Computed values

formula, space group, system, theory, remark, result, measured
tetragonal Co2NiW, #119, "(100) surface, 5.3 Å slab", PBEsol, -, calculated band gap 0.00 eV, -
B-tantalum pentoxide, #15, -, SevenNet-l3i5+D3(BJ) (machine-learned potential), -, energy of formation -2.84 eV per atom, Ta2O5 (phase not stated): formation enthalpy -486 kcal/mol (298 K)
tetragonal Ba2F2Fe2OSe2, #139, "neutral native Fe interstitial (Fe_{i}), pure-element reservoirs, 36-atom supercell", PBEsol, -, defect formation energy 3.99 eV, -
hexagonal AlAsCaO, #186, "(11-20) surface, 3.9 Å slab", r2SCAN+D3(BJ), -, electron affinity 2.32 eV, -
orthorhombic B2NP, #26, -, PBEsol, -, longitudinal speed of sound in a polycrystal 12.76 km/s; transverse speed of sound in a polycrystal 8.204 km/s; elastic Debye temperature 1310 K, -
rhombohedral LaAlO3, R-3c, "Bi on the Al site, substituted fraction x = 1/8", RS-DDH, -, calculated widest gap near the Fermi level 4.758 eV; calculated gap between filled and empty levels 4.758 eV, "undoped LaAlO3 (perovskite, R-3c): band gap 5.6 eV"
Ti2PdCu2, P4/nmm, "(110) surface, 4.5 Å film", PET-MAD-S 1.6 (machine-learned potential), -, surface energy 1.82 J/m², -
tetragonal AgCaLaY, #99, "(110) surface, 5.1 Å slab", r2SCAN+D3(BJ)-ATM, -, calculated band gap 0.00 eV, -
tetragonal Ba5MgSr4, #123, "(101) surface, 12.9 Å slab", r2SCAN, -, density of states within about 0.2 eV of the Fermi level 1.504 states/eV per atom, -
orthorhombic HfPV2, #63, "neutral P vacancy (Vac_{P}), 24 atoms/cell", PBEsol+DMFT, -, largest lasting moment of a d shell in the paramagnet 0.269 μB; largest instantaneous moment of a d shell 1.911 μB, -
tetragonal AsGeRu2Sr, #107, "(100) surface, 6.3 Å slab", PBEsol, -, density of states within about 0.2 eV of the Fermi level 0.910 states/eV per atom, -
triclinic LiC2HO2, #2, "(010) surface, 4.7 Å slab", r2SCAN, -, distance between the film's outermost nuclei 2.954 Å; shortest distance between two atoms 1.084 Å, -
orthorhombic-II hafnium oxide, -, "Mo substituting for Hf (Mo_{Hf}), substituted fraction x = 1/8", r2SCAN+D3(BJ), -, net spin moment of the cell 2 μB; largest spin moment on one atom 1.217 μB, -
monoclinic Au3Ge2Sn2, #12, -, PBEsol, doubtful: it relaxed to a cell whose proportions differ from the given one's by over 8%, density of states within about 0.2 eV of the Fermi level 0.329 states/eV per atom; shear modulus (Hill average) 12.98 GPa; Young's modulus (Hill average) 36.91 GPa; Poisson's ratio (Hill average) 0.422; longitudinal speed of sound in a polycrystal 2.958 km/s; transverse speed of sound in a polycrystal 1.088 km/s, -
Ca4S3, R-3m, -, PET-OMat-S (machine-learned potential), -, volume 26.2 Å³ per atom, -
monoclinic Mg3Sc4Se8, #12, "Co substituting for Mg (Co_{Mg}) (site 1 of 2), substituted fraction x = 1/6", r2SCAN, -, density of states within about 0.4 eV of the Fermi level 0.235 states/eV per atom, -